DFT results

Q: What does r²SCAN give for a neutral Sn vacancy in CrSnO2 [P63/mmc] (32-atom cell) (remark: doubtful)?
A: The DOS within ~0.4 eV of EF is 0.151 states/eV per atom and the spin polarization near EF is 30.32 %.

Task: estimate the r²SCAN result for MnFeCo2Ni4 [P4/mmm, tetragonal].
Answer: DOS within ~0.4 eV of EF 0.638 states/eV per atom, spin polarization near EF -54.29 % and largest on-site spin moment 3.561 μ_B

Q: What does GGA-PBEsol give for substitutional Ti on the Ca site in CaMg2La [Fm-3m, cubic] (1 in 8)?
A: The DOS within ~0.4 eV of EF is 0.969 states/eV per atom, the spin polarization near EF is 1.34 % and the total spin magnetic moment of the cell is 1.776 μ_B.

Task: estimate the TM result for Be17Ta2 [R-3m, rhombohedral].
Answer: DOS within ~0.4 eV of EF 0.174 states/eV per atom

Task: estimate the r²SCAN result for Ca2MgAg3Al4 [C222].
Answer: DOS within ~0.4 eV of EF 0.485 states/eV per atom

Q: What does HSE give for AuCu2Sn3 [R-3c, rhombohedral]?
A: The DOS within ~0.4 eV of EF is 0.289 states/eV per atom.

Q: What does r²SCAN+SOC give for a neutral Mg-on-Ga antisite (3-fold site) in Mg2La3Ga9 [C2/m, monoclinic] (28-atom cell)?
A: The DOS within ~0.4 eV of EF is 0.360 states/eV per atom.

Task: estimate the HSE result for a neutral Co-on-Ni antisite in LaCoNi [P-6m2, hexagonal] (24-atom cell).
Answer: DOS within ~0.4 eV of EF 0.450 states/eV per atom, spin polarization near EF -19.45 %, total spin magnetic moment of the cell 14.89 μ_B and largest on-site spin moment 1.936 μ_B